{"compound": "Hf5MnRh4", "space_group": "P4/mmm", "system": "(110) slab, 4.5 Å thick layer", "method": "DFT (PBEsol)", "mean distance to the nearest neighbour [Å]": 2.605, "distance between the film's outermost nuclei [Å]": 2.350, "shortest distance between two atoms [Å]": 2.522}
{"compound": "TiCoAl", "space_group": "Cmcm", "system": "(110) slab, 10.9 Å thick layer", "method": "r2SCAN meta-GGA", "mean distance to the nearest neighbour [Å]": 2.406, "distance between the film's outermost nuclei [Å]": 9.982, "shortest distance between two atoms [Å]": 2.332}
{"compound": "SrPd2In", "space_group": "P63/mmc", "system": "(10-10) surface, 4.0 Å film", "method": "r2SCAN meta-GGA", "mean distance to the nearest neighbour [Å]": 2.716, "distance between the film's outermost nuclei [Å]": 3.320, "shortest distance between two atoms [Å]": 2.690}
{"compound": "Sr2Sb2Te", "system": "(101) film, approximately 12 Å thick, indexed in the ordered unit cell, with Nb on the outermost Sb sites", "method": "DFT (PBEsol)", "mean distance to the nearest neighbour [Å]": 3.086, "height between the outermost atoms [Å]": 11.30, "distance from a replaced site to the nearest atom of the rest of the film [Å]": 2.678}
{"compound": "Sb2TeSe4", "space_group": "C2/m", "method": "rev-vdW-DF2", "remark": "doubtful", "mean distance to the nearest neighbour [Å]": 2.724, "lattice constant a [Å]": 13.49, "lattice constant b [Å]": 3.960, "lattice constant c [Å]": 8.523, "mean distance from Se to its 2 nearest neighbours [Å]": 2.738}
{"compound": "Sc2Ni6Si", "space_group": "P-3m1", "system": "(0001) slab, 10.6 Å thick layer", "method": "r2SCAN meta-GGA", "mean distance to the nearest neighbour [Å]": 2.348, "distance between the film's outermost nuclei [Å]": 8.655, "shortest distance between two atoms [Å]": 2.253}
{"compound": "BaMgAgGa", "space_group": "R3m", "system": "(11-20) surface, 7.0 Å film", "method": "DFT (PBEsol)", "mean distance to the nearest neighbour [Å]": 2.876, "distance between the film's outermost nuclei [Å]": 4.843, "shortest distance between two atoms [Å]": 2.680}
{"compound": "Nb2Co3Zn2", "space_group": "R-3m", "system": "(10-11) slab, 10.7 Å thick layer", "method": "r2SCAN meta-GGA", "mean distance to the nearest neighbour [Å]": 2.391, "distance between the film's outermost nuclei [Å]": 9.663, "shortest distance between two atoms [Å]": 2.279}